| Formula | Space group | Method | Remark | max. atomic moment [Bohr magnetons] | Magnetic polarization J [T] | Energetic preference for ferromagnetism over the lowest-lying alternative ordering [meV per magnetic atom] | experimental value |
|---|---|---|---|---|---|---|---|
| MnF2 | P-3m1 | r2SCAN+U | the magnetic order is undecided | 4.29 | 1.42 | 0.0 | MnF2 (rutile, P42/mnm): ordered moment 5 μB (for Mn) |
| MgMnVTe₃ (magnesium manganese vanadium telluride) | P-6c2 | DFT-r2SCAN | - | 4.43 | 0.00 | -91 | - |